Computed values

rhombohedral TiTa2Nb2N5 (R3m, no. 160), under 4 GPa pressure by DFT-PBE → atomic volume 10.4 Å³ per atom
molybdenum ditelluride (MoTe2), ultrathin sheet, biaxially strained in plane by +1% by DFT (LDA) → ionization energy 5.19 eV
hexagonal Be5Sc (P6/mmm, no. 191) by vdW-DF-cx → ΔH_f -0.24 eV atom⁻¹
tetragonal Cs2Cr4O9 (P4_2/m, no. 84) by PBE+U → largest local magnetic moment (spin contribution) 2.130 μB
VHI (P63/mmc) by MACE-MPA-0 (machine-learned potential) → bulk modulus K 30 GPa
trigonal AlInGa2O6 (P-3m1, no. 164) by SevenNet-0+D3(BJ) (machine-learned potential) → single-crystal elastic constant C44 91.51 GPa, ν_VRH 0.341, v_L (polycrystal) 6.863 km s⁻¹, transverse elastic wave velocity in the polycrystal 3.371 km s⁻¹, Debye temperature Θ_D from the average sound velocity 510.0 K
monoclinic AlB3P4 (C2/m, no. 12) by r2SCAN+D3(BJ) (remark: doubtful) → density of states N(E) averaged over approximately E_F ± 0.4 eV 0.133 states/eV per atom
GdSb (I4/mmm) by revPBE → magnetic moment per atom 0.00 Bohr magnetons per atom